DFT results

MoCoPd3P5 (P2_1, #4) / r²SCAN+rVV10 / ρ: 7.05 g/cm3 / ΔE vs. competing phases: 86 meV/atom / atomisation energy per atom: 4.68 eV/atom / density of states at the Fermi level: 0.31 per eV per atom
Zn2Ga3Ge5 (P-1, #2) / DFT-r2SCAN / enthalpy of formation: 0.1 eV/atom
LaAg5In2 (R-3m, #166) / DFT-r2SCAN / enthalpy of formation: -0.2 eV/atom
ZnTi2GeS6 (P-1, #2) / r²SCAN+rVV10 / enthalpy of formation: -1.1 eV/atom
Eu2Y2Se5 (P2_1/c, #14) / DFT-r2SCAN / mean atomic volume: 30 A^3/atom
P2O5 (Fdd2, #43) / r²SCAN+rVV10 / theoretical energy band gap: 6.4 eV; vs expt.: P2O5 (amorphous): optical gap 8.6 eV (UV absorption edge)
Sc2InN3 (I4/mmm, #139) / DFT-r2SCAN / ρ: 5.79 g/cm3 / ΔE vs. competing phases: 66 meV/atom / atomisation energy per atom: 5.56 eV/atom
Ruddlesden-Popper Ba2ZrO4 (I4/mmm) / DFT-HSE06 / theoretical energy band gap: 4.6 eV
Mg12Bi7Sb (R-3, #148) / DFT-r2SCAN / enthalpy of formation: -0.3 eV/atom
RbFeO2 (Pna2_1, #33), (011) surface / r²SCAN+U (remark: may be polar) / surface formation energy: 0.9 J m⁻²
FrDy2AlO5 (R32) / DFT-r2SCAN (remark: 4f levels left out) / theoretical energy band gap: 4.8 eV
Zn5Fe5GaGeS16 (P1, #1) / DFT-r2SCAN / enthalpy of formation: -0.6 eV/atom
Be5SiB2C (I-4m2, #119), (116) surface / DFT-r2SCAN / surface formation energy: 1.9 J m⁻²
Mg3TiO5 (C2, #5) / DFT-r2SCAN / ρ: 3.59 g/cm3 / ΔE vs. competing phases: 38 meV/atom / atomisation energy per atom: 5.75 eV/atom
FeIr3 (P6_3/mmc, #194) / DFT (LDA) / spin-spiral twist rate from the generalised Bloch theorem: 444 ° per nm
Fe6CoRhPt (P-3m1, #164), (10-10) surface / DFT-r2SCAN / WF: 4.3 eV
Mg3AsP (P3m1, #156) / r²SCAN+rVV10 / ρ: 2.95 g/cm3 / atomisation energy per atom: 3.18 eV/atom
Ag2Cu2O2(SeO3) (P-1, #2) / r²SCAN+rVV10 / ρ: 6.60 g/cm3 / ΔE vs. competing phases: 111 meV/atom / atomisation energy per atom: 3.72 eV/atom
VAuSb (P4/nmm, #129) / r²SCAN+rVV10 / net magnetization: 0.0 μ_B/atom
BiCrBPTe6 (P-1) / r²SCAN+rVV10 / mean atomic volume: 29 A^3/atom
MnFeSi5 (P-1, #2) / DFT-r2SCAN / mean atomic volume: 13 A^3/atom
Cr2Ge (Cmcm) / DFT-r2SCAN / enthalpy of formation: 0.0 eV/atom
AgHf2BO6 (P-1, #2) / DFT-r2SCAN / enthalpy of formation: -2.9 eV/atom
RuO(PO4) (C2/c, #15) / DFT-r2SCAN / max. atomic moment: 1.20 μ_B / magnetic polarization J: 0.00 T / ferromagnetic stabilization energy relative to the lowest competing magnetic order: -194 meV per magnetic atom